LaO8Ta2Y (P2, monoclinic)
functional: hybrid DFT (HSE06)
strong-absorption onset (α = 10 μm⁻¹): 6.071 eV
reflectivity at 589 nm: 12.10 %
refractive index n (λ = 589 nm): 2.067
extinction coefficient κ (λ = 589 nm): 0.000
refractive index n (λ = 193 nm): 2.955
extinction coefficient κ (λ = 193 nm): 0.414

WOBr4 (I4)
functional: rev-vdW-DF2
cell volume per atom: 26.2 Å^3/atom

CoSn4 (P4/nbm, tetragonal), +1% equibiaxial strain in (001)
functional: hybrid DFT (HSE06)
computed energy gap: 0.00 eV

STeW (P2/m, monoclinic)
functional: DFT-PBEsol
D(E) averaged from about 0.2 eV below to about 0.2 eV above EF: 0.354 states/eV per atom